Computed values

Formula & Symmetry & lab value & Functional & Remark & Result \\
\hline
CsCl-type iron monoaluminide & - & bulk modulus = 138 GPa (298 K, isothermal) & rVV10 & - & bulk elastic modulus 179 GPa \\
paramelaconite (Cu$_4$O$_3$) & - & - & LAK & in its own antiferromagnetic order & magnetization M 0.00 μB/atom \\
rock salt silver(I) chloride & Fm$\bar{3}$m, No. 225 & a = 5.547 Å (sodium chloride structure) & r²SCAN+rVV10 & - & a 5.499 Å \\
WOCl4 & I4 & - & r²SCAN+D3 & D3 may have made this false & highest phonon frequency as q → 0 including the nonanalytic term 921 cm-1 \\